Computed values

InSe [P63mc, no. 186] by r2SCAN+rVV10 -> rigidity modulus 15 GPa, Young's modulus 39 GPa
AgSn2As3 [Cc, no. 9] by r2SCAN+rVV10 -> B0 59 GPa
Ba2Zn3In5 [Ibam] by anisotropic Eliashberg theory in r2SCAN -> anisotropic Eliashberg Tc with the r2SCAN functional (incl. SOC correction, if any) 0.6 K
LaIr2As2 [P4/nmm] by DFT-r2SCAN -> formation enthalpy -0.89 eV/atom
Ca6GeO8 [Fm-3m, no. 225] by DFT-HSE06 -> calculated E_gap 4.37 eV
BaHfN2 [P4/nmm, no. 129] by DFT-r2SCAN -> crystal density 7.97 g/cm^3, energy relative to the most stable decomposition products -115 meV per atom, E_coh per atom 6.07 eV/atom
Ba5Ce4ZrO15 [C2/m, no. 12] by r2SCAN's bands fitted to HSE06's (with spin-orbit coupling) -> SOC-included HSE06 gap of the input bands 4.12 eV
FePtSbO6 [P-31c, no. 163] by r2SCAN+U -> crystal density 7.86 g/cm^3, energy relative to the most stable decomposition products 64 meV per atom